- NiZnAs (P4/nmm): PBEsol+DMFT largest paramagnetic-state d-shell local moment at long times 0.048 μB, maximum equal-time d-shell moment 0.949 μB, quasiparticle mass enhancement factor m*/m_b 1.200
- MgPd2O3 (Immm): PBEsol+DMFT largest paramagnetic-state d-shell local moment at long times 1.602 μB, maximum equal-time d-shell moment 1.703 μB
- Zr2MoSe3Te3 (P3m1): PBEsol+DMFT largest paramagnetic-state d-shell local moment at long times 0.426 μB, maximum equal-time d-shell moment 1.961 μB, quasiparticle mass enhancement factor m*/m_b 1.190
- Mg2La2Pd (I4/mmm): PBEsol+DMFT largest paramagnetic-state d-shell local moment at long times 0.018 μB, maximum equal-time d-shell moment 0.759 μB, quasiparticle mass enhancement factor m*/m_b 1.003
- CoIr7 (Fm-3m): PBEsol+DMFT largest paramagnetic-state d-shell local moment at long times 0.718 μB, maximum equal-time d-shell moment 1.598 μB, quasiparticle mass enhancement factor m*/m_b 1.254
- FeRh4Ge3 (P4/mmm): PBEsol+DMFT largest paramagnetic-state d-shell local moment at long times 2.806 μB, maximum equal-time d-shell moment 2.943 μB
- Co7Cu (Fm-3m): PBEsol+DMFT largest paramagnetic-state d-shell local moment at long times 0.901 μB, maximum equal-time d-shell moment 1.642 μB, quasiparticle mass enhancement factor m*/m_b 2.616
- HfV5 (Cmmm): PBEsol+DMFT largest paramagnetic-state d-shell local moment at long times 0.735 μB, maximum equal-time d-shell moment 2.022 μB, quasiparticle mass enhancement factor m*/m_b 1.424